r2SCAN meta-GGA gives γ-ZrNiH3 a density of H s states at the Fermi level of 0.012 per eV per atom of any kind.